* RhAl3 in P63/mmc, Ni substituting for Al (3-fold site), 1 in 24: DFT-PBEsol D(E) averaged from about 0.4 eV below to about 0.4 eV above E$_{F}$ 0.224 states/eV per atom
* Ti2Ta2Ru3Cu in R3m, neutral Ta-on-Ru antisite (site 2 of 3), 32-atom cell: HISS D(E) averaged from about 0.4 eV below to about 0.4 eV above E$_{F}$ 0.260 states/eV per atom